- hexagonal La6AlSb2 (P-62m), (10-10) slab, 7.3 Å film: r2SCAN meta-GGA mean distance to the nearest neighbour 3.177 Å, distance between the film's outermost nuclei 5.930 Å, shortest distance between two atoms 3.129 Å
- monoclinic CaFeTaO5 (C2/c), neutral antisite Fe on the Ca sublattice, 32-atom cell: DD-r2SCANH (remark: doubtful) calculated widest gap near the Fermi level 1.986 eV
- LaZrTe3 (C2/m), (100) surface, 12.6 Å film: r2SCAN meta-GGA mean distance to the nearest neighbour 2.980 Å, distance between the film's outermost nuclei 10.55 Å, shortest distance between two atoms 2.868 Å
- CaIn3Bi2 (C2/c), (100) surface, 10.6 Å film: HISS (remark: doubtful: it includes the strain energy of another functional's geometry) surface energy 0.49 J/m2